DFT results

We ran rVV10 on GeH$_2$ClI in Pna2$_1$, orthorhombic (under 6 GPa pressure) and found that its theoretical band gap is 2.61 eV. When CoCu$_4$ in P4$_2$/m, tetragonal (in the unit cell of PdCu$_4$) is calculated with DFT (r2SCAN), the density of states within about 0.4 eV of the Fermi level is 0.444 states/eV per atom, the spin polarisation near the Fermi level is -35.53 % and the largest spin moment on one atom is 1.873 μB. We ran rev-vdW-DF2 on CaSnI$_4$ in C2/m, monoclinic and found that its mean distance from the I site to its 3 nearest neighbours is 3.166 Å. We ran DFT (r2SCAN) on Cs$_2$CdPbO$_4$ in P-1, triclinic (remark: doubtful) and found that its hole mass (harmonic mean over directions) is 1.775 m_e. When MgZn3Se4 in P3m1 is calculated with r2SCAN+D4, the mean electron mass is 0.14 m_e. We ran DFT (PBEsol) on Ag$_2$Ir$_5$ in I4/mmm, tetragonal and found that its lowest optical phonon at the zone centre (negative if imaginary) is 61.60 cm⁻¹. We ran DFT (r2SCAN) on MgSc$_2$HfO$_6$ in R3, rhombohedral and found that its elastic constant C33 is 259.7 GPa, its elastic constant C44 is 86.16 GPa, its Poisson's ratio (Hill average) is 0.290, its longitudinal speed of sound in a polycrystal is 7.230 km/s, its transverse speed of sound in a polycrystal is 3.929 km/s and its elastic Debye temperature is 577.1 K. We ran HLE17 on Hf$_2$Ir$_2$Co$_2$InGa in I-4, tetragonal and found that its net moment is 0.28 μB/atom.